Relaxed structures from a DFT study of cleavage through a sheet of Si on Ta sites in the (10-10) plane of TaN (P-6m2); WC-type structure, 2.95 Si per nm² or 1 per 4 primitive cells of the plane, neutral cell, cut between atomic planes 1.70 Å apart, with N outermost on one side and Ta on the other

They can include metastable forms, forms that only their symmetry keeps from distorting, and reference structures, such as a clean host or a free molecule. Many lattices were held, and may come from another functional. Learned potentials proposed many of the starting structures, and made any amorphous part.

A slab (20 N, 1 Si and 19 Ta atoms), relaxed in r2SCAN with the first 8 atoms held:
40
Lattice="0 -5.8717 0 5.7692 -2.9358 0 0 0 23.5" pbc="T T F"
Ta -0.001 -4.405 11.335
Ta 2.884 -4.405 11.335
Ta -0.001 -1.469 11.335
Ta 2.884 -1.469 11.335
N 1.442 -5.873 12.183
N 4.326 -5.873 12.183
N 1.442 -2.937 12.183
N 4.326 -2.937 12.183
N 2.825 -5.957 6.105
N 0.058 -2.853 6.105
N 2.825 -2.853 6.105
N 0.058 -0.086 6.105
Ta 4.351 -7.341 6.46
Ta 1.442 -4.405 6.461
Ta 4.302 -4.405 6.46
Si 1.442 -1.469 6.614
Ta 2.882 -5.874 8.759
Ta 0.002 -2.936 8.759
Ta 2.882 -2.936 8.759
Ta 0.002 -0.003 8.759
N 4.345 -7.341 9.656
N 1.442 -4.405 9.662
N 4.308 -4.405 9.656
N 1.442 -1.469 9.66
Ta 2.884 -5.873 13.888
Ta -0.001 -2.937 13.888
Ta 2.884 -2.937 13.888
Ta -0.001 -0.002 13.888
N 4.326 -7.341 14.729
N 1.442 -4.405 14.729
N 4.326 -4.405 14.729
N 1.442 -1.469 14.73
Ta 0 -4.405 16.488
Ta 2.884 -4.405 16.488
Ta 0 -1.469 16.488
Ta 2.883 -1.469 16.488
N 1.442 -5.873 17.088
N 4.326 -5.873 17.088
N 1.442 -2.937 17.088
N 4.326 -2.937 17.088

A periodic cell of the crystal with a sheet of the guest (20 N, 1 Si and 19 Ta atoms), relaxed in r2SCAN with its height free:
40
Lattice="0 -5.8717 0 5.7692 -2.9358 0 0 -1.4679 12.6633" pbc="T T T"
Ta 2.885 -7.339 0.842
Ta 0 -4.42 0.797
Ta 2.885 -4.403 0.842
Ta 0 -1.451 0.796
N 1.433 -5.871 1.681
N 4.339 -5.871 1.681
N 1.43 -2.935 1.681
N 4.336 -2.936 1.681
Ta 0 -5.87 3.367
Ta 2.886 -5.872 3.374
Ta 0 -2.937 3.357
Ta 2.884 -2.936 3.374
N 4.331 -7.339 4.219
N 1.438 -4.404 4.219
N 4.331 -4.404 4.219
N 1.438 -1.468 4.219
Ta 2.885 -7.34 5.909
Ta 0 -4.403 5.925
Ta 2.884 -4.404 5.909
Ta 0 -1.469 5.918
N 4.334 -8.808 6.76
N 1.435 -5.872 6.76
N 4.334 -5.872 6.76
N 1.435 -2.936 6.76
Ta 2.885 -5.872 8.439
Ta 2.885 -2.936 8.439
Ta 0 -5.889 8.491
Ta 0 -2.92 8.491
N 1.507 -7.34 9.258
N 4.334 -7.34 9.293
N 1.436 -4.404 9.293
N 4.262 -4.405 9.258
Ta 2.867 -7.34 10.985
Ta 0 -4.404 10.979
Ta 2.902 -4.404 10.985
Si 0 -1.465 10.977
N 4.259 -8.776 11.833
N 4.259 -5.904 11.833
N 1.51 -5.84 11.833
N 1.51 -2.968 11.833
